First-principles data

According to HSE06 hybrid DFT, SrLuCuTe3 [Cmcm] has a calculated smallest direct band-gap energy Eg,dir of 1.55 eV.

At the HSE06 hybrid DFT level, Ca2La2O3Te2 [I4/mmm] shows a calculated smallest direct band-gap energy Eg,dir of 3.03 eV.

According to HSE06 hybrid DFT, CsTl2TaO4 [Imm2] has a calculated smallest direct band-gap energy Eg,dir of 4.04 eV and a calculated density of 6.58 g cm⁻³.

According to HSE06 hybrid DFT, RbBiO2 [#166] has a calculated smallest direct band-gap energy Eg,dir of 2.69 eV.

According to HSE06+D3, Ba3Sc2O5Br2 [#139] has a calculated smallest direct band-gap energy Eg,dir of 5.45 eV, a calculated density of 5.61 g cm⁻³ and a signed distance to the hull of all other phases (positive above) of -13 meV/atom.

At the HSEsol level, Ba2HgWO6 [#5] shows a calculated smallest direct band-gap energy Eg,dir of 4.81 eV, a calculated density of 6.40 g cm⁻³ and a signed distance to the hull of all other phases (positive above) of 70 meV/atom.

At the DFT (PBE) level, Ba3Hf3O6(BO3)2 [#189] shows a calculated smallest direct band-gap energy Eg,dir of 3.90 eV.

According to HSE06 hybrid DFT, Ag2MgF4 [#65] has a calculated smallest direct band-gap energy Eg,dir of 3.28 eV, a calculated density of 4.58 g cm⁻³ and a signed distance to the hull of all other phases (positive above) of 32 meV/atom.

At the HSE06 hybrid DFT level, Ba3AlSb3 [Cmce] shows a calculated smallest direct band-gap energy Eg,dir of 0.98 eV and a calculated fundamental gap including spin–orbit effects of 0.80 eV.

According to HSE06 hybrid DFT, Rb2Pb3O7 [#157] has a calculated smallest direct band-gap energy Eg,dir of 1.81 eV.

At the HSE06 hybrid DFT level, S2O7I3Cl3 [#1] shows a calculated smallest direct band-gap energy Eg,dir of 2.59 eV.

According to HSE06 hybrid DFT, CsGaO2 [#64] has a calculated smallest direct band-gap energy Eg,dir of 4.91 eV.